| formula | symmetry | system | functional | remark | result |
|---|---|---|---|---|---|
| tetragonal nickel germanide | P4/nmm, No. 129 | fixed NiSi cell | PBEsol | without LO-TO splitting | ω_max(Γ) 335 cm⁻¹ |
| trigonal As3B4Ga2Sb3 | P3m1, No. 156 | +1% equibiaxial strain in (0001) | r2SCAN | - | energy relative to the unstrained structure 2.615 meV atom⁻¹; average in-plane stress (tensile positive) 2.177 GPa |
| orthorhombic Sn5Zn | Cmmm, No. 65 | - | BEEF-vdW | - | ΔEf 0.10 eV per atom |
| Ge3S5Se | Cm | - | PET-MAD-S 1.6+D3(BJ) (machine-learned potential) | - | B0 46 GPa |
| rhombohedral B6V2W | R-3m, No. 166 | - | HSE06 | without LO-TO splitting | ω_max(Γ) 936 cm⁻¹ |
| TaNb3Mo3Pt | Pmmm | - | PBEsol | - | V/N 16.3 Å^3/atom |
| tetragonal AuIn2Sc3 | P4/mmm, No. 123 | - | PBEsol | without LO-TO splitting | ω_max(Γ) 221 cm⁻¹ |
| MgTaCu2 | Fm-3m | - | PBEsol | - | elastic modulus C44 94.88 GPa; νH 0.304; longitudinal sound velocity vl (polycrystalline) 4.899 km s⁻¹; transverse wave speed cT in a polycrystalline solid 2.600 km s⁻¹; elastic Debye temperature θD 355.0 K |